the barium gold tin selenide BaAu2SnSe4 (#23) (evaluated at temperature T = 300 K) was studied in r²SCAN+rVV10, where its lattice thermal conductivity (a) equals 1.1 W/(m K), its lattice thermal conductivity (b) equals 0.51 W/(m K) and its lattice thermal conductivity (c) equals 0.85 W/(m K). Positive charge carriers (holes) in lead tin telluride PbSn3Te4 (#221) was studied in r²SCAN + SOC (remark: The undoped crystal's own electrons and holes change the coefficient by 10 μV/K or more up to 10¹⁹ per cm³ at 300 K, up to 10¹⁹ at 600 K and up to 10²⁰ at 900 K, and the second set's often at heavier doping and lower temperature too. Those values hang on the overlap, and on giving electrons and holes the same relaxation time. r2SCAN can close a real gap. HSE06 gives these bands no gap), where its Seebeck coefficient at 300 K (doping 1e+18 per cm³) equals 5 μV/K, its Seebeck coefficient at 300 K (doping 1e+19 per cm³) equals 50 μV/K, its Seebeck coefficient at 300 K (doping 1e+20 per cm³) equals 81 μV/K and its Seebeck coefficient at 300 K (doping 1e+21 per cm³) equals 36 μV/K. Within r²SCAN + SOC, holes in Al6Ge5 (R-3c) (remark: The undoped crystal's own electrons and holes change the coefficient by 10 μV/K or more up to 10¹⁸ per cm³ at 600 K and up to 10¹⁹ at 900 K, and the second set's often at heavier doping and lower temperature too. Those values, of which some even have their sign reversed, hang on the gap, and on giving electrons and holes the same relaxation time. r2SCAN usually makes a gap too narrow. HSE06 gives these bands a gap of 0.78 eV) is found to have a Seebeck coefficient at 900 K (doping 1e+18 per cm³) of -42 μV/K, a Seebeck coefficient at 900 K (doping 1e+19 per cm³) of 327 μV/K, a Seebeck coefficient at 900 K (doping 1e+20 per cm³) of 277 μV/K and a Seebeck coefficient at 900 K (doping 1e+21 per cm³) of 146 μV/K. MoLuO4Cl (#2) was studied in r2SCAN, where its isochoric specific heat at 298 K equals 0.370 J/(g K).